{"compound": "Ni3SrBaF10", "space_group": "C2/m", "method": "DFT-r2SCAN", "largest spin moment on one atom [μB]": 1.760}
{"compound": "HfNiMgO4", "space_group": "P4122", "method": "DFT-r2SCAN", "largest spin moment on one atom [μB]": 1.660}
{"compound": "CoMgO2", "space_group": "Pmn21", "system": "under biaxial strain of -1% in the (010) plane", "method": "AM05", "largest spin moment on one atom [μB]": 2.494}
{"compound": "Nb4NiSi", "space_group": "P4/mcc", "method": "DFT-PBE", "largest spin moment on one atom [μB]": 0.000}